{"formula": "ordered Ge₀.₂₅Si₀.₇₅", "sg": "P2₁/m", "case": "(010) surface plane, H-terminated 3.9 Å slab", "xc": "DFT-HSE06", "calculated Eg^dir [eV]": 4.003}
{"formula": "Hg₂GeSe₄", "sg": "C2", "xc": "HSE06+D3(BJ)", "calculated Eg [eV]": 1.19, "lab value": "Hg2GeSe4 (low-temperature tetragonal, I-4): band gap = 1.17 eV"}
{"formula": "ordered W₀.₅Mo₀.₅", "case": "(001)-cut slab, thickness ≈ 9 Å, indexed as {110} in the underlying cubic cell", "xc": "DFT-PBE", "calculated Eg [eV]": 0.00}
{"formula": "Ta₂LiKO₆", "sg": "R3", "xc": "DFT-PBEsol", "volume per atom [Å³ per atom]": 12.3}
{"formula": "InGaSe2", "sg": "P63mc", "xc": "HSE06@PBE", "calculated Eg [eV]": 1.06}
{"formula": "Mg₅PbTeSSe₄", "sg": "Cm", "xc": "B3LYP", "calculated Eg [eV]": 2.65}
{"formula": "Mg3P2", "sg": "Ia-3", "case": "Ge substituting for P (site 2 of 2), 1 in 16", "xc": "DFT-PBE", "unit-cell parameter a [angstrom]": 12.10, "average nearest-neighbor distance at the 6-coordinate dopant site [angstrom]": 2.683, "relative change in volume per atom [%]": 1.040}
{"formula": "FeB-type HfSi", "case": "(100) surface plane, t_film = 10.3 Å", "xc": "DFT-PBE", "mean nearest-neighbour distance [angstrom]": 2.562, "slab thickness d between the centres of the outermost atoms [angstrom]": 8.695, "shortest nearest-neighbor distance [angstrom]": 2.442}
{"formula": "ordered GaP₀.₅Sb₀.₅", "case": "(112̄0)-cut slab, thickness ≈ 8 Å, indexed as {110} in the underlying cubic cell", "xc": "DFT-PBE", "conduction band minimum below the vacuum level [eV]": 3.98}
{"formula": "GeSc₂Se₂Te₂", "sg": "Imm2", "case": "(010) surface plane, t_film = 14.2 Å", "xc": "DFT-PBEsol", "calculated Eg^dir [eV]": 0.634}
{"formula": "ZnCdAsPS₆", "sg": "P1", "xc": "r2SCAN+rVV10", "remark": "doubtful: it includes the strain energy of another functional's geometry", "ΔH_mix relative to CdZnP₂S₆ (C2) and CdZnAs₂S₆ (C2) [meV per atom]": 3.016}
{"formula": "AgMg", "sg": "R3̄m", "xc": "DFT-PBEsol", "formation energy [eV/atom]": -0.12, "lab value": "AgMg (B2, Pm-3m): formation enthalpy = -37.6 kJ/mol"}